Calculated properties

With r2SCAN meta-GGA, we obtain for an ordered alloy formed by replacing 1 out of every 4 As atoms with Sb in gallium arsenide (GaAs) (F-43m, cubic) (neutral Ga4As3Sb supercell, space group P-43m, (111)[11-2] shear, all other stress components relaxed) a min. Ga-As distance at max. stress (neighbors defined at zero strain) of 2.45 Å, a largest separation of initially neighbouring gallium and arsenic atoms at the highest stress reached of 2.55 Å, a min. Ga-Sb distance at max. stress (neighbors defined at zero strain) of 2.58 Å and a largest separation of initially neighbouring gallium and antimony atoms at the highest stress reached of 2.66 Å.
Calculations on an O atom (in C5MoO5; bonded to C; O-C 1.14 Å; one of 2 alike) of the adsorbed product of the step Mo(CO)6 → Mo(CO)5* + CO on OH-terminated m-HfO2(-111) (terminal OH: 2.3 nm⁻², bridging OH: 2.3 nm⁻²) (adsorbate coverage of 0.76 per nm²) with PBEsol ΔSCF on r²SCAN+rVV10 geometries (remark: not checked against measurements; the product may have lower forms) yield a core-level O 1s binding-energy shift (relative to O bonded to C in gaseous hexacarbonylmolybdenum) of -1.21 eV.
Calculations on the first transition state in the aqueous cleavage of the Si-H bond of Si(SiH3)(CH3)(OH)-H (a cluster model of silicon with carbon) by HF (3 further explicit waters, etchant at 1 mol/L, associative path; at this point: Si-F forms and 2 H transfers) with B3LYP-D4/C-PCM yield a Si–H distance to the leaving group of 1.482 Å, an imag. freq. (abs. value) of 445 1/cm, a r(Si–F, forming) of 2.053 Å and a bond angle between the attacking and departing groups of 80 deg.
Calculations on the first intermediate in the aqueous cleavage of the Si-N bond of Si(OH)2F-NHSiH3 (a cluster model of silicon nitride) by F⁻ (3 further explicit waters, etchant at 1 mol/L, associative path; at this point: adduct) with ωB97M-V/SMD//B3LYP-D4 yield a Wiberg bond index of the Si–N bond to the leaving group of 0.75, an IAO-derived charge of the silicon center of 1.90 e and a charge of the departing N atom in the intrinsic atomic orbital basis of -1.19 e.
With transition-state theory on r²SCAN+rVV10, we obtain for the reaction Si2H6(g) → Si2H5* + H* (dissociative adsorption) at two top atoms that surface each other across a trough (bare Si and bare Si) on Si(110) surface with all other surface sites capped by H (cell cross-section 1.25 nm² parallel to the surface) (remark: this method missed its lab check on barriers; a barrierless path may exist) a log10 of the rate in s⁻¹ per unoccupied site for gas-phase reactant at 1 Torr crossing the barrier at 400 °C of 3.3, a log10 of the rate in s⁻¹ per unoccupied site for gas-phase reactant at 1 Torr crossing the barrier at 600 °C of 3.2, a log10 of the rate in s⁻¹ per unoccupied site for gas-phase reactant at 1 Torr crossing the barrier at 800 °C of 3.2, a log10 of the rate in s⁻¹ per unoccupied site for gas-phase reactant at 1 Torr crossing the barrier at 1000 °C of 3.3, a lg(k/s⁻¹), adsorbed state → TS, at 400 °C of 11.0 and a lg(k/s⁻¹), adsorbed state → TS, at 600 °C of 11.1.
Calculations on Zr2Ga3 (Fdd2, orthorhombic) (after r2SCAN structural relaxation, unit cell with c < a < b) with PBEsol + Boltzmann transport with a constant mean free path (remark: the same calculation in r2SCAN missed its lab check) yield a 295 K Hall concentration (unsigned, from the mean Hall coefficient) of 1.33 ×10²² cm⁻³ and a Hall mobility per nm of mean free path at 295 K of 2.41 cm² V⁻¹ s⁻¹.
Calculations on LiYGa4 (P-6m2, hexagonal) (cell and coordinates from the r²SCAN meta-GGA) with r²SCAN+SOC + Boltzmann transport with a constant relaxation time (remark: the same calculation in r2SCAN missed its lab check on Hall coefficients for a constant mean free path; the mean Hall coefficient's sign depends on the scattering that is assumed) yield a weak-field ordinary Hall coefficient at 295 K with the magnetic field along the a axis of -2.42 ×10⁻¹⁰ m³/C, an ordinary weak-field Hall coefficient at 295 K with the field along the c axis (negative for electron-like carriers) of 83.7 ×10⁻¹⁰ m³/C and a direction-averaged ordinary low-field Hall coefficient R_H at 295 K (negative for electrons) of 26.3 ×10⁻¹⁰ m³/C.
With r²SCAN ΔSCF on r²SCAN+rVV10 geometries, we obtain for a Si atom (bonded to N and 3 C) of intact adsorbed SiMe3(NEt2) on Ru(0001), with a quarter layer of O in hcp hollows (2×2) (coverage 0.99 per nm²) (remark: not checked against measurements; the hole is probably overscreened in this small cell) a core-level Si 2p3/2 binding-energy shift (relative to Si bonded to N and 3 C in gaseous SiMe3(NEt2), after adding the adsorbate-free surface's work function) of -0.08 eV and a final-state (screening) part of the Si 2p3/2 shift (relative to Si bonded to N and 3 C in gaseous SiMe3(NEt2), after adding the adsorbate-free surface's work function) of -1.53 eV.